First-principles data

MoAlSb (100) surface (space group I4mm), 6.9 Å film | DFT-PBEsol | mean density of states in a window of roughly ±0.2 eV centred on EF: 1.028 states/eV per atom
MgZrPdAg (110) surface (space group F4̄3m), 4.6 Å film | DFT (LDA) | mean density of states in a window of roughly ±0.2 eV centred on EF: 1.002 states/eV per atom
Zn₂InAl₂, (100) slab, about 10 Å thick (on the ordered crystal's own axes), with Mg for the outermost In | DFT-r2SCAN (remark: doubtful) | mean density of states in a window of roughly ±0.2 eV centred on EF: 0.440 states/eV per atom
HfTi₂VO₈ (010) surface (space group Immm), 9.8 Å film | DFT-HSE06 (remark: doubtful: the run may have ended in a false, metastable or unconverged electronic or spin state) | mean density of states in a window of roughly ±0.2 eV centred on EF: 0.130 states/eV per atom | spin polarization around the Fermi energy: 100 %
La₂Ni₂Ga (100) surface (space group P4/mbm), 10.8 Å film | mBEEF | mean density of states in a window of roughly ±0.2 eV centred on EF: 0.845 states/eV per atom
Ta2CN (space group Cmc21), (110) surface, 8.2 Å film | DFT-PBEsol | mean density of states in a window of roughly ±0.2 eV centred on EF: 0.493 states/eV per atom
LaPd₄Sn₂ (001) surface (space group P4₂/mnm), 10.6 Å film | BEEF-vdW | mean density of states in a window of roughly ±0.2 eV centred on EF: 0.802 states/eV per atom
MoPd₂ (100) surface (space group Cmcm), 16.4 Å film | DFT (LDA) | mean density of states in a window of roughly ±0.2 eV centred on EF: 0.924 states/eV per atom
Y2Au2Pb, (100) film, about 8 Å thick, with Cu for the outermost Au | DFT-PBEsol | mean density of states in a window of roughly ±0.2 eV centred on EF: 0.714 states/eV per atom
Rh₂Co₃Ni (112̄0) surface (space group P3m1), 5.1 Å film | DFT-PBEsol | mean density of states in a window of roughly ±0.2 eV centred on EF: 1.509 states/eV per atom | spin polarization around the Fermi energy: -40.86 % | maximum spin magnetic moment on a single atom: 1.976 μB
PdTe (space group R3m), (11-20) surface, 5.5 Å film | DFT-PBEsol | mean density of states in a window of roughly ±0.2 eV centred on EF: 0.521 states/eV per atom
Hf2TaS4Se2 (space group C2/m), sheet, 1 layer | vdW-DF-cx | mean density of states in a window of roughly ±0.2 eV centred on EF: 0.347 states/eV per atom
PtSbAs (001) surface (space group P2₁/c), 12.5 Å film | TM | mean density of states in a window of roughly ±0.2 eV centred on EF: 0.263 states/eV per atom
Au₃Cu₂ (001) surface (space group C2/m), 13.4 Å film | r2SCAN+SOC | mean density of states in a window of roughly ±0.2 eV centred on EF: 0.303 states/eV per atom
La₃Pd₂NiSn₃ (101̄0) surface (space group P6̄2m), 13.1 Å film | DFT-PBEsol | mean density of states in a window of roughly ±0.2 eV centred on EF: 0.514 states/eV per atom
Ba₂RhNi (112̄0) surface (space group R3m), 6.4 Å film | DFT-PBEsol | mean density of states in a window of roughly ±0.2 eV centred on EF: 1.059 states/eV per atom | spin polarization around the Fermi energy: -5.33 % | maximum spin magnetic moment on a single atom: 0.067 μB
Zr6Ga2Al, (10-10) film, about 13 Å thick (on the ordered crystal's own axes), with In for the outermost Ga | DFT-HSE06 | mean density of states in a window of roughly ±0.2 eV centred on EF: 0.882 states/eV per atom
IrCo₅ (101̄0) surface (space group P6̄2m), 15.1 Å film | DFT-PBEsol | mean density of states in a window of roughly ±0.2 eV centred on EF: 1.153 states/eV per atom | spin polarization around the Fermi energy: -27.48 % | maximum spin magnetic moment on a single atom: 1.954 μB
Y2SiSe (space group R-3m) | DFT-PBEsol | mean density of states in a window of roughly ±0.2 eV centred on EF: 0.266 states/eV per atom | average band velocity magnitude at EF: 4.555 10⁵ m/s | Hill shear modulus: 41.97 GPa | E_VRH: 105.7 GPa | elastic tensor component C11: 119.3 GPa | elastic tensor component C12: 44.34 GPa
Au₂Ag (100) surface (space group Pnma), 11.6 Å film | WC | mean density of states in a window of roughly ±0.2 eV centred on EF: 0.324 states/eV per atom
Zr₄N₅ (100) surface (space group I4/m), 3.6 Å film | DFT-HSE06 | mean density of states in a window of roughly ±0.2 eV centred on EF: 0.111 states/eV per atom
BaMnCoP₂ (100) surface (space group I4̄m2), 5.7 Å film | r2SCAN+rVV10 (remark: doubtful) | mean density of states in a window of roughly ±0.2 eV centred on EF: 0.370 states/eV per atom | spin polarization around the Fermi energy: 8.06 % | maximum spin magnetic moment on a single atom: 3.561 μB
Pd₂AuSn₄ (101̄1) surface (space group R3̄m), 11.2 Å film | vdW-DF-cx | mean density of states in a window of roughly ±0.2 eV centred on EF: 0.326 states/eV per atom
Ir₃Cu₂ (space group R3̄m) | DFT-HSE06 | mean density of states in a window of roughly ±0.2 eV centred on EF: 0.661 states/eV per atom